Formula  Symmetry  System  Method  Result  observed
ordered W0.5Mo0.5SSe  P3m1, No. 156  -  PBE+D3(BJ)  a-axis lattice constant 3.214 Å; lattice parameter c 12.45 Å; density 7.485 g cm⁻³; mean nearest-neighbour (NN) spacing 2.448 Å  -
ZrNbN2  P4/mmm  +1% biaxial strain in the (001) plane  PBEsol  a-axis lattice constant 3.188 Å; lattice parameter c 4.442 Å; density 7.802 g cm⁻³; mean nearest-neighbour (NN) spacing 2.221 Å; minimum first-shell coordination distance d_min of Zr 2.221 Å; distance from zirconium to the furthest atom in its first coordination sphere 2.254 Å  -
TiNiSi4  P2/c, No. 13  -  PBEsol  a-axis lattice constant 5.733 Å; cell length b 4.550 Å; lattice parameter c 6.023 Å; density 4.628 g cm⁻³; mean nearest-neighbour (NN) spacing 2.413 Å; angle β between the conventional lattice vectors a and c 91.06 degrees  -
CoPtNi6Si8  Pm, No. 6  -  PBEsol  a-axis lattice constant 5.133 Å; cell length b 3.363 Å; lattice parameter c 11.27 Å; density 7.094 g cm⁻³; mean nearest-neighbour (NN) spacing 2.276 Å; angle β between the conventional lattice vectors a and c 90.26 degrees  -
Ca2TaSnO6  P4/mmm, No. 123  at 2.5 GPa  LDA  a-axis lattice constant 5.613 Å; lattice parameter c 3.957 Å; density 6.337 g cm⁻³; mean nearest-neighbour (NN) spacing 2.143 Å; minimum first-shell coordination distance d_min of Ta 1.977 Å; distance from tantalum to the furthest atom in its first coordination sphere 1.979 Å  -
VSn2S3Se3  P3m1, No. 156  -  PBE+D3(BJ)  a-axis lattice constant 3.618 Å; lattice parameter c 17.46 Å; density 5.213 g cm⁻³; mean nearest-neighbour (NN) spacing 2.572 Å  -
ordered Cd0.5Hg0.5ClBr  P2_1/m, No. 11  -0.8% uniaxial strain along [010]  PBE+D3(BJ)  a-axis lattice constant 6.866 Å; cell length b 3.938 Å; lattice parameter c 12.44 Å; density 5.440 g cm⁻³; mean nearest-neighbour (NN) spacing 2.723 Å; minimum first-shell coordination distance d_min of Cd 2.664 Å  -
Sn3S4Se2  P-3m1, No. 164  -  PBE+D3(BJ)  a-axis lattice constant 3.721 Å; lattice parameter c 17.58 Å; density 5.060 g cm⁻³; mean nearest-neighbour (NN) spacing 2.619 Å; minimum first-shell coordination distance d_min of S 2.597 Å; distance from sulfur to the furthest atom in its first coordination sphere 2.599 Å  -
ZrSiC2  P63mc  -2.25% uniaxial strain along [0001]  r²SCAN  a-axis lattice constant 3.327 Å; lattice parameter c 11.00 Å; density 4.516 g cm⁻³; mean nearest-neighbour (NN) spacing 1.961 Å; minimum first-shell coordination distance d_min of C 1.868 Å; distance from carbon to the furthest atom in its first coordination sphere 2.111 Å  -
Ba3HfNb2O9  P4/mmm, No. 123  at 3 GPa  PBEsol  a-axis lattice constant 4.080 Å; lattice parameter c 12.28 Å; density 7.476 g cm⁻³; mean nearest-neighbour (NN) spacing 2.204 Å; average distance from the Nb site to its 6 nearest neighbors 2.037 Å  -
SnGeSi6  Pm  -  PBEsol  a-axis lattice constant 6.844 Å; cell length b 3.959 Å; lattice parameter c 6.857 Å; density 3.411 g cm⁻³; mean nearest-neighbour (NN) spacing 2.382 Å; angle β between the conventional lattice vectors a and c 109.5 degrees  -
silver indium ditelluride  R3m, No. 160  +0.8% biaxial strain in the (11-20) plane  PBE  a-axis lattice constant 4.688 Å; lattice parameter c 22.65 Å; density 5.568 g cm⁻³; mean nearest-neighbour (NN) spacing 2.811 Å; minimum first-shell coordination distance d_min of In 2.772 Å; distance from indium to the furthest atom in its first coordination sphere 2.973 Å  unstrained AgInTe2 (chalcopyrite, I-42d): density 6.08 g/cm³
hexagonal boron nitride  -  -1.2% uniaxial strain along [11-20]  rev-vdW-DF2  a-axis lattice constant 2.509 Å; lattice parameter c 6.579 Å; density 2.315 g cm⁻³; mean nearest-neighbour (NN) spacing 1.440 Å; minimum first-shell coordination distance d_min of B 1.440 Å; distance from boron to the furthest atom in its first coordination sphere 1.450 Å  unstrained BN (h-BN, P63/mmc): density 2.28 g/cm³ (298 K); unstrained BN (hexagonal, graphite-like (B12), P63/mmc): a = 2.51, c = 6.69 Å
ordered Sc0.75In0.25N  C2/m, No. 12  +1.6% biaxial strain in the (100) plane  PBE  a-axis lattice constant 10.61 Å; cell length b 3.291 Å; lattice parameter c 5.681 Å; density 5.197 g cm⁻³; mean nearest-neighbour (NN) spacing 2.260 Å; minimum first-shell coordination distance d_min of In 2.355 Å  -
rock-salt aluminium antimonide  -  -  PBE  a-axis lattice constant 5.756 Å; density 5.181 g cm⁻³; mean nearest-neighbour (NN) spacing 2.878 Å; minimum pair distance r_min around Al sites 2.878 Å  AlSb (zincblende, F-43m): density 4.22 g/cm³
ScInAl2O6  R3, No. 146  -  PBEsol  a-axis lattice constant 5.110 Å; lattice parameter c 13.25 Å; density 5.148 g cm⁻³; mean nearest-neighbour (NN) spacing 1.925 Å; minimum first-shell coordination distance d_min of O 1.882 Å; distance from oxygen to the furthest atom in its first coordination sphere 2.285 Å  -